DFT results

- CsYCoBr6 (C2, monoclinic): r²SCAN+U+rVV10 field gradient Vzz (Co) 7.54 ×10²¹ V/m², field gradient's asymmetry (Co) 0.23, quadrupole coupling size (Co) 76.6 MHz, highest NQR line (Co) 16.3 MHz
- TlBiMn2O6 (R3, rhombohedral): r²SCAN+U field gradient Vzz (Tl) 26.5 ×10²¹ V/m², field gradient's asymmetry (Tl) 0.00, field gradient Vzz (Bi) 2.82 ×10²¹ V/m², field gradient's asymmetry (Bi) 0.00, quadrupole coupling size (Bi) 28.8 MHz, highest NQR line (Bi) 4.80 MHz
- Ca2AgSbSe4 (P2/m, monoclinic): r²SCAN+rVV10 field gradient Vzz (Ag) 2.24 ×10²¹ V/m², field gradient's asymmetry (Ag) 0.01, field gradient Vzz (Sb) -8.26 ×10²¹ V/m², field gradient's asymmetry (Sb) 0.19, quadrupole coupling size (Sb) 108 MHz, highest NQR line (Sb) 32.3 MHz
- ZrPd5Ge (P4/mmm, tetragonal): r²SCAN field gradient Vzz (Zr) 0.01 ×10²¹ V/m², field gradient Vzz (Ge) 1.63 ×10²¹ V/m², field gradient's asymmetry (Ge) 0.00, quadrupole coupling size (Ge) 7.72 MHz, highest NQR line (Ge) 1.29 MHz